Computed values

According to RPBE//rev-vdW-DF2, the ALD surface step Ru(CH2C(CH)CH2)* → Ru* + CH2C(CH)CH2* on the Al/Ru-terminated RuAl(110) slab (remark: this method puts whole depositions too far uphill) has a reaction energy (each species adsorbed separately) of 0.63 eV.

According to r²SCAN molecular dynamics, the recoil ejection of HfCl3 from the surface of (-111) surface of monoclinic HfO2, originally clean, then Cl-substituted (O replaced by 2 Cl, 5.3 per nm²) (one trajectory at 0 K in a 1.31 nm² cell, HfCl3 recoiling as a unit along the outward normal with 1.694 eV, with 3 Hf-Cl bonds to the surface and Hf 1.59 Å under the highest atom, departing fragment: kicked atoms with clinging ligands, less any broken away) (remark: may be off, as the trajectory didn't conserve energy well) has a rise of the departing fragment (at 53.04 fs) of 0.52 Å, a rise of the departing fragment (at 155.04 fs) of 1.01 Å, a rise of the departing fragment (at 371.03 fs) of 1.50 Å and a rise of the departing fragment (at 572.03 fs) of 2.01 Å.

According to HSE, an O dangling bond (backed by one Si) with added H near the interface of SiO2 on Si(001) under 1.5% biaxial tension (5.4 Å into the amorphous SiO2 from interface 1) (remark: one site in one model; a lower structure may be missing; this method missed its lab check) has a binding energy (positive if bound) relative to a free H atom (charge 0 before and after) of 5.39 eV, a binding energy (positive if bound) relative to a free H atom (Fermi level at the VBM of Si) of 5.21 eV, a binding energy (positive if bound) relative to a free H atom (Fermi level at mid-gap of Si) of 4.77 eV and a binding energy (positive if bound) relative to a free H atom (Fermi level at the CBM of Si) of 4.33 eV.

At the r²SCAN level, Sb_i migration in V2N (divanadium nitride) [P-31m, #162] (remark: not checked against measurements) shows a migration barrier (within the (001) plane) of 2.83 eV, a upper bound on the migration barrier (in all three dimensions) of 3.39 eV and a solution energy at the highest saddle (against bulk Sb) of 10.00 eV.